Computed values

Crystal & Symmetry & Method & Incompressibility [GPa] & observed \\
\hline
RhSn2 & I4/mcm & r2SCAN meta-GGA & 123 & - \\
chalcopyrite CuAlSe2 & - & r2SCAN+rVV10 & 75 & bulk modulus = 84 GPa (chalcopyrite) \\
LiBaN & P42/mmc & r2SCAN meta-GGA & 48 & - \\
MnGaAl & Amm2 & r2SCAN meta-GGA & 93 & - \\
NaLiZnS2 & P3m1 & r2SCAN meta-GGA & 45 & - \\
PtGeS & Pca2_1 & r2SCAN+rVV10 & 154 & - \\
TeBrCl & P2_1/c & r2SCAN+rVV10 & 14 & - \\
V5Se8 & C2/m & r2SCAN meta-GGA & 64 & - \\
CaMn2As2 & P-3m1 & r2SCAN meta-GGA & 59 & - \\
BiCuOS & P4/nmm & r2SCAN meta-GGA & 95 & - \\
NiAuSn & Pnma & r2SCAN meta-GGA & 120 & - \\
Ti4O3N & Pm-3m & r2SCAN meta-GGA & 230 & - \\